chalcopyrite CdSnP2: calculated and measured properties

Electron mass. Calculations give 0.07 m_e with DFT (r2SCAN), 0.07 m_e with rSCAN, 0.085 m_e with hybrid DFT (HSE06), 0.114 m_e with TASK, 0.038 m_e with DFT-PBEsol, 0.09 m_e with HSE06 with spin-orbit coupling where it matters, over all directions, 0.033 m_e with DFT (LDA), 0.084 m_e with r2SCAN+rVV10, 0.146 m_e with AK13, 0.075 m_e with r2SCAN+D3(BJ) and 0.08 m_e with r2SCAN, without spin-orbit coupling, over all directions. In the lab it is 0.035 m_e (density-of-states).

Formation energy. Calculations give -0.112 eV/atom with PET-OMat-S (machine-learned potential), -0.174 eV/atom with r2SCAN+D4, -0.165 eV/atom with hybrid DFT (HSE06), -0.202 eV/atom with r2SCAN0, -0.125 eV/atom with revPBE, -0.09 eV/atom with MS1, -0.126 eV/atom with RPBE, -0.085 eV/atom with vdW-DF3-opt2, -0.125 eV/atom with DFT-PBE, -0.179 eV/atom with DFT (r2SCAN), -0.162 eV/atom with r2SCAN+rVV10, corrected for spin-orbit coupling, -0.086 eV/atom with DFT-PBEsol, -0.163 eV/atom with HSE06, corrected for spin-orbit coupling and -0.189 eV/atom with r2SCANh. Experiment gives -89.8 kJ/mol, or -0.233 eV/atom (formation enthalpy).

Density. Calculations give 4.77 g/cm³ with DFT (r2SCAN), 4.77 g/cm³ with hybrid DFT (HSE06), 4.8 g/cm³ with r2SCANh, 4.91 g/cm³ with HSEsol, 4.97 g/cm³ with HSE06+D3, 4.85 g/cm³ with DFT-PBEsol, 4.82 g/cm³ with r2SCAN+rVV10, 4.646 g/cm³ with DFT-PBE and 4.99 g/cm³ with DFT (LDA). In the lab it is 4.85 g/cm³ (chalcopyrite, 298 K, X-ray) and 4.853 g/cm³ (chalcopyrite, X-ray).